Calculations on Zn on Si's site near the interface of pseudomorphic Si0.75Ge0.25 on Si(001) (2.0 Å into the Si0.75Ge0.25 from interface 1, at a site bonded to 4 Si) with DFT (r2SCAN) (remark: one site in one model; the same calculation in HSE06 missed its lab check) yield a thermodynamic charge transition level ε(-1/-2) referenced to the Si₀.₇₅Ge₀.₂₅ valence band maximum of 0.24 eV.
With DLPNO-CCSD(T)/CBS//B3LYP-D4 plus ωB97M-V/SMD solvation, we obtain for the aqueous cleavage of the Si-O bond of Si(SiH3)3-OH (a cluster model of silicon) by acid hydrolysis with H3O⁺ (3 further explicit waters, etchant at 1 mol/L, associative path) (remark: this method missed its lab check; the change with temperature is unreliable; rough, as its top isn't a saddle; probably too high, as the hydronium must stay beside the bond) a per-bond log10 TST rate (rate in s⁻¹) for 1 M etchant at T = 80 °C of -0.8 and a per-bond log10 TST rate (rate in s⁻¹) for 1 M etchant at T = 160 °C of -0.1.
With LAK on r²SCAN geometries, we obtain for a Zn atom (bonded to 4 O; 2.67 Å from the defect) at interstitial H (charge -1; as a hydroxyl; nearest metals Zn at 2.4 Å, Ga at 2.5 Å, In at 2.6 Å, Zn at 2.7 Å and Zn at 2.7 Å) in amorphous In-Ga-Zn oxide (In:Ga:Zn = 1:4:1) (remark: such values missed their lab check; a learned potential made the glass; it may ionize in a larger cell; metals trap two of the electrons, and in HSE06 such forms are almost never as stable as charge +1) a nuclear quadrupole coupling constant C_Q of ⁶⁷Zn of 32.0 MHz.
Calculations on an arsenic–scandium defect pair (As(Si)–Sc(Si)) in 4H-SiC (space group P6₃mc) (on the hexagonal site of Si and the quasi-cubic site of Si, net spin 1 μB at charge +1 and 0 μB at charge 0) with DFT (r2SCAN) (remark: one charge would lose its carrier to a band; such values missed their lab check) yield an emission FWHM at 0 K for electron capture in charge state +1 of 0.37 eV.
Calculations on an O atom (neighbours Ga at 1.88 Å (which has 4 O), Ga at 2.01 Å (4 O), Zn at 2.07 Å (4 O), In at 2.24 Å (5 O); 2.52 Å from the defect) at an O vacancy (charge +2; the missing O was bonded to 2 Ga and 1 Zn; nearest metals Ga at 1.8 Å, Zn at 1.9 Å, Ga at 2.7 Å, Ga at 2.7 Å and Ga at 3.4 Å) in In-Ga-Zn oxide (amorphous, 2:1:1 metal atomic ratio) (1 eV broadening, energy scale calibrated to ZnO's measured peak) with r²SCAN with a full core hole (remark: not checked against measurements; a learned potential made the glass) yield a cross section at the 1st of 2 maxima in the O K-edge NEXAFS spectrum of 1.42 Mb and a σ_peak (O K-edge, 2nd of 2 peaks) of 0.96 Mb.
Calculations on the reaction SiCl3OCH(CH3)2* → CH3CH(CH3)O* + SiCl3* on Si/Ti-terminated Ti5Si3(0001) with harmonic transition-state theory on r²SCAN+rVV10//rev-vdW-DF2 (remark: the same calculation in rev-vdW-DF2 missed its lab check on barriers; run without spin, with rev-vdW-DF2's change with spin added; the program warned about an electronic state; only an estimate, as no saddle converged) yield a lg(k_fwd/s⁻¹) at 200 °C of 1.8, a lg(k_fwd/s⁻¹) at 300 °C of 3.8, a lg(k_fwd/s⁻¹) at 400 °C of 5.2, a log10 of the reverse rate constant in s⁻¹ at 300 °C, per site at unit coverages of -14.8 and a log10 of the reactive sticking coefficient at 300 °C of 0.0.
With HISS, we obtain for interstitial oxygen near the interface between amorphous SiO₂ and the underlying amorphous InGaZnO₄ (1.8 Å into the amorphous SiO2 from interface 1, bonded to 2 Si at charge +2, bonded to 2 Si at charge -2) (remark: one site in one model; shallow levels aren't counted; includes a wider rearrangement of the stack; the defect moves or rebonds away from this site; its depth differs with its charge) a most stable defect charge state with the Fermi energy at the amorphous InGaZnO₄ valence-band edge of 2 e and an equilibrium charge state at E_F = E_C in a-InGaZnO₄ of -2 e.
With PBEsol on HSE06 geometries, we obtain for a tin–oxygen defect pair (Sn(In)–Oᵢ) in bixbyite In₂O₃ (charge 0, spin 1/2, on the In site with 6 O at a mean 2.19 Å, about C1 symmetry, nucleus: In with 6 O at 2.13 to 2.31 Å, 3.17 Å from the atom with the most spin) (remark: this charge is never the stable one; the isotropic part lacks core polarization) an indium-115 isotropic HFC constant of -57.5 MHz and a ¹¹⁵In dipolar hyperfine coupling T (A∥ = A_iso + 2T) of -1.06 MHz.
Calculations on a shorted capacitor of polar (Pca21) Hf0.5Zr0.5O2 (111) between Ru(0001) electrodes (6 cation planes thick, ordered alloy, hcp Ru strained to fit the film, abrupt single-domain model, polarization counted from cubic fluorite, with Sc in place of all the outermost cations and 1/2 O removed for each outermost cation at its top interface, polarized toward the top interface, planes counted from the interface that the polarization points away from) with r²SCAN+rVV10 (remark: not checked against measurements) yield a LDOS at E_F (cation plane 1) of 0.093 per eV per cation, a LDOS at E_F (cation plane 2) of 0.0054 per eV per cation, a LDOS at E_F (cation plane 3) of 0.00026 per eV per cation, a LDOS at E_F (cation plane 4) of 0.00020 per eV per cation, a LDOS at E_F (cation plane 5) of 0.0049 per eV per cation and a LDOS at E_F (cation plane 6) of 0.068 per eV per cation.
With r²SCAN+rVV10, we obtain for Nb adsorbed on free-standing single-layer 2H-WSe₂ (remark: the same atoms are lower as another defect; not checked against measurements) an E_f(q = 0), μ_Nb = μ(bcc Nb) of 5.05 eV.
With HSE06 on r²SCAN geometries, we obtain for β-phase Ga₂O₃ (C2/m) at a doping level of 3.2×10²¹ cm⁻³ (Re substituting for 8.33% of the Ga atoms) (periodic array of neutral dopants, site beside 6 O, at the undoped r2SCAN lattice, no spin-orbit coupling) (remark: not checked against measurements; one dopant per cell can't show mixed charge states) a number of free carriers each dopant contributes to the host bands of 0.00.
With DFT (r2SCAN), we obtain for a Ga atom (bonded to 5 O; 3.15 Å from the defect) at an O vacancy with one H 2.4 Å away (charge -1; as H on metal; the missing O was bonded to 3 Ga; the metals nearest to the vacant site are Ga at 1.4 Å, Zn at 2.0 Å, Ga at 2.3 Å, Zn at 3.0 Å and Ga at 3.2 Å) in In-Ga-Zn oxide (amorphous, 1:2:1 metal atomic ratio) (remark: such values missed their lab check; a learned potential made the glass; metals trap two of the electrons, and in HSE06 such forms are almost never as stable as charge +1) a C_Q(⁷¹Ga) of 26.7 MHz and an electric-field-gradient (EFG) asymmetry η of 0.20.
Calculations on the band of the antisymmetric N-H stretch of weakly hydrogen-bonded NH2 bonded to Si (2 modes per cell) at the reacting site after the step N-H* + HfCl4 → N-HfCl3* + HCl on (101)-oriented alpha-cristobalite SiO₂ with 4.9 surface NH₂ sites per nm² (1.6 nm² cell) with r²SCAN+rVV10 (remark: one of several forms of this termination; the product may have lower forms) yield an average bond length for the stretching mode of 1.012 Å and a Cartesian IFC between the bonded atoms in the bond direction of 41.9 eV/Å².
With rev-vdW-DF2, we obtain for Bi4 cluster adsorbed on monolayer WS₂ (lowest form found, unreacted with the surface) (remark: the same calculation in r2SCAN+rVV10 missed its lab check) an E_b/n relative to isolated adatoms (positive = attractive) of 2.08 eV, a reaction energy for cluster(N) → cluster(N−1) + isolated adatom, all adsorbed of 3.38 eV, an average binding energy per atom of the supported cluster, free-atom reference (positive = bound) of 2.41 eV and an energy to split into supported clusters of 2 and 2 atoms of 2.94 eV.
Calculations on an unsupported (1̄11) nanosheet comprising 6 cationic layers of m-Hf₀.₅Zr₀.₅O₂ (P21/c) (Hf and Zr in alternate planes, bare, doped with 1 Be for Hf and 1 O vacancy per 44 Å² cell, dopants in the middle layers) with r²SCAN+rVV10 (remark: not checked against measurements) yield a mean change on doping in the bond vectors of cation layer 1, counted from the surface, mean of both faces of 0.02 Å, a mean change on doping in the bond vectors of cation layer 2, counted from the surface, mean of both faces of 0.06 Å and a mean change on doping in the bond vectors of cation layer 3, counted from the surface, mean of both faces of 0.32 Å.
With G0W0@ωB97X-D3(BJ)//ωB97X-D3(BJ), we obtain for gaseous WF5(NEt2) (name: (diethylamido)pentafluorotungsten) (remark: not checked against measurements) a vertical ionization energy from occupied level 25 (counted from the HOMO, degenerate levels as one) of 25.3 eV, a vertical ionization energy from occupied level 26 (counted from the HOMO, degenerate levels as one) of 28.9 eV, a vertical ionization energy from occupied level 27 (counted from the HOMO, degenerate levels as one) of 35.8 eV and a vertical ionization energy from occupied level 28 (counted from the HOMO, degenerate levels as one) of 36.8 eV.
With HSE06 on r²SCAN geometries, we obtain for an In atom (bonded to 5 O; to 6 O without the defect; 3.99 Å from the defect) at an O vacancy (charge +2; the missing O was bonded to 2 In and 2 Ga; nearest metals In at 2.1 Å, Ga at 2.2 Å, In at 2.2 Å, Ga at 2.5 Å and Ga at 3.7 Å) in a-InGaO (In:Ga = 2:1) (remark: such values missed their lab check, which had only other elements; a learned potential made the glass) an indium-115 quadrupolar coupling C_Q of 373 MHz.
Calculations on La on Al's site next to La on Al's site in alpha-Al2O3 (space group R-3c) (charge +1, spin 1/2, about C1 symmetry) with r²SCAN on HSE06 geometries yield a summed spin population Σρ(Al) of -0.01 electrons, a summed spin population Σρ(La) of 0.03 electrons and a summed spin population Σρ(O) of 0.98 electrons.
Calculations on the reaction HCl* → Cl* + H* on Si-terminated IrSi(011) (axes b < a < c) precovered with 10.2 P per nm² (1.57 nm² cell) with rev-vdW-DF2 (remark: not checked against measurements; the surface itself rearranges; the layer rearranges into a higher form than its reference, and a lower one may exist; an adsorbed state may be short-lived) yield a ΔE_r (each adsorbed species calculated separately) of -0.23 eV.
With r²SCAN on HSE06 geometries, we obtain for a silicon–strontium defect pair (Si(La)–Sr(La)) in A-type La₂O₃ (charge +1, spin 1/2, about C1 symmetry, nucleus: Sr with 6 O at 2.40 to 2.78 Å, part of the defect, 5.51 Å from the atom with the most spin) (remark: a lower, rearranged state exists) a ⁸⁷Sr QCC (eQV_zz/h) of 84.7 MHz and a net unpaired spin inside the atomic Voronoi polyhedron of 0.000 electrons.
With ωB97X-D3(BJ), we obtain for the gas-phase insertion Pt(CH3)3Cp + SiHCl → Pt(SiHClCH3)(CH3)2Cp a Hirshfeld atomic charge q(Pt) in the product of 0.40 e and a Hirshfeld atomic charge q(Si) in the product of 0.23 e.
With ωB97M-V/SMD//B3LYP-D4, we obtain for aqueous-phase rupture of the Ge–H bond of GeH₃-H by the HF₂⁻ anion, with the NH₄⁺ cation (3 further explicit waters, etchant at 1 mol/L, its parts already together, direct path with no adduct) (remark: this method missed its lab check; ωB97M-V's barriers for Ge and SiGe are far above those from measured etch rates) a gas-phase electronic energy component of the Gibbs free energy of activation at 25 °C of 77.9 kJ mol⁻¹, an implicit-solvent correction to the activation free energy at 25 °C of 9.3 kJ mol⁻¹, a ΔZPE‡ at 25 °C of 0.1 kJ mol⁻¹, a finite-temperature enthalpy correction to the Gibbs free energy barrier (without ZPVE) at 25 °C of 0.6 kJ mol⁻¹ and a −TΔS‡ at 25 °C of 39.6 kJ mol⁻¹.
With optB88-vdW//rev-vdW-DF2, we obtain for SiH₂Cl₂ adsorbed on the Si-terminated NbSi₂(101̄2) surface pre-covered by 6.5 Br nm⁻² (1.53 nm² cell) (remark: the same calculation in rev-vdW-DF2 missed its lab check on clean surfaces; the surface itself rearranges; an adsorbed state may be short-lived; it binds differently on the clean surface) an E_ads − E_ads(clean surface), positive if weaker of 0.33 eV.
Calculations on gaseous V(SiClF2)Cl3 with ωB97X-D3(BJ) yield a total dipole moment of 2.17 D.